{"formula": "PtS", "sg": "P42/mmc", "case": "Be substituting for Pt, 1 in 16", "xc": "HSE06", "calculated widest gap near the Fermi level [eV]": 1.514, "calculated gap between filled and empty levels [eV]": 1.514, "expt.": "undoped PtS (tetragonal, B17, P42/mmc): optical gap = 0.8 eV (polycrystal)"}
{"formula": "AlGa3Zn3", "sg": "No. 148", "case": "neutral Zn-on-Ga antisite, cell size N_atoms = 28", "xc": "HSE06", "density of states within about 0.4 eV of the Fermi level [states/eV per atom]": 0.246}
{"formula": "BaCoGa4", "sg": "No. 51", "case": "Ni substitutional on Co, 1 out of 4", "xc": "HSE06", "density of states within about 0.4 eV of the Fermi level [states/eV per atom]": 0.314}
{"formula": "As4Ga5Sb (1 0 0) surface", "sg": "No. 82", "case": "18.2 Å thick film", "xc": "r²SCAN+D3(BJ)-ATM", "electron affinity [eV]": 3.58}
{"formula": "Al2CoIr", "sg": "No. 123", "xc": "PBEsol", "energy of formation [eV/atom]": -0.78}
{"formula": "CaLiN", "sg": "No. 131", "case": "neutral H at an interstitial site, cell size N_atoms = 24", "xc": "HSE06", "remark": "doubtful", "net spin moment of the cell [μB]": 0.250, "largest spin moment on one atom [μB]": 0.004}
{"formula": "AlGa2Si3P3", "sg": "Cm", "xc": "HSE06", "mean distance from Al to its 4 nearest neighbours [Å]": 2.381, "mean distance from Ga to its 4 nearest neighbours [Å]": 2.380}
{"formula": "Ag5Cu4", "sg": "I4/mmm", "case": "Ni substituting for Cu (8-fold site), 6.25% Ni", "xc": "mBEEF", "density of states within about 0.4 eV of the Fermi level [states/eV per atom]": 0.320}
{"formula": "GaLaPt2", "sg": "No. 62", "case": "Al substitutional on Pt (5-fold site), 1 out of 16", "xc": "PBEsol", "substitution energy [eV]": 0.81}
{"formula": "Co3Ga6Ni2Ru", "sg": "No. 107", "xc": "r2SCAN", "net moment [μB/atom]": 0.07}
{"formula": "Ti3Co2", "sg": "P4/mmm", "case": "(110) surface, 6.2 Å film", "xc": "r2SCAN", "remark": "doubtful: two programs disagree under PBEsol", "density of states within about 0.2 eV of the Fermi level [states/eV per atom]": 0.681, "largest spin moment on one atom [μB]": 1.351}
{"formula": "AsBa3PS8", "sg": "No. 156", "xc": "SG4", "onset of strong absorption (10 per μm) [eV]": 3.067, "reflectance at 589 nm [%]": 21.16, "refractive index at 589 nm": 2.699, "extinction coefficient at 589 nm": 0.096, "refractive index at 193 nm": 2.206, "extinction coefficient at 193 nm": 1.817}
{"formula": "PdV (0 0 1) surface", "sg": "No. 129", "case": "5.9 Å thick film", "xc": "LDA", "work function [eV]": 5.00}
{"formula": "Na5GaGe2", "sg": "P21/m", "xc": "r²SCAN+SOC", "remark": "doubtful: it includes the strain energy of another functional's geometry", "energy of formation [eV/atom]": -0.20}
{"formula": "InLiO6Si2 clinopyroxene", "xc": "r2SCAN", "energy of formation [eV/atom]": -2.66}
{"formula": "Ni2Si2Zr", "sg": "No. 139", "case": "Ge substitutional on Ni, 1 out of 10", "xc": "vdW-DF2", "remark": "doubtful: it includes the strain energy of another functional's geometry", "substitution energy [eV]": 2.80}
{"formula": "Ca6Se8Zr", "sg": "No. 225", "case": "neutral H at an interstitial site, vs. pure elements, 30 atoms/cell", "xc": "r2SCAN", "defect formation energy [eV]": 1.89}
{"formula": "Ta5TiW6 (0 0 1) surface", "sg": "No. 71", "case": "6.8 Å thick film", "xc": "vdW-DF2", "work function [eV]": 4.46}
{"formula": "C2N2NbTa3", "sg": "No. 187", "xc": "HSE06", "remark": "doubtful: it includes the strain energy of another functional's geometry", "energy of formation [eV/atom]": -0.77}
{"formula": "chalcopyrite AgGaSe2", "case": "Nb substitutional on Ga, 1 out of 8", "xc": "r2SCAN", "lattice constant a [Å]": 6.013, "lattice constant c [Å]": 11.12, "mean distance from the doped site to its 4 nearest neighbours [Å]": 2.527, "change in volume per atom [%]": 1.057}
{"formula": "MgMnIn4S8", "sg": "R3m", "xc": "HSE06", "remark": "not the ground state", "density of states within about 0.4 eV of the Fermi level [states/eV per atom]": 0.004, "largest spin moment on one atom [μB]": 4.557}
{"formula": "Mg2Ni3In", "sg": "P63/mmc", "case": "neutral Ni vacancy, 36-atom cell", "xc": "r²SCAN+rVV10", "density of states within about 0.4 eV of the Fermi level [states/eV per atom]": 0.660}
{"formula": "Se8Sn2TaTi", "sg": "No. 12", "xc": "HSE06+D3(BJ)", "density of states within about 0.4 eV of the Fermi level [states/eV per atom]": 0.245}
{"formula": "Ba2Ge4IrPt3", "sg": "No. 115", "case": "neutral interstitial Ba, cell size N_atoms = 30", "xc": "r²SCAN+SOC", "density of states within about 0.4 eV of the Fermi level [states/eV per atom]": 0.414}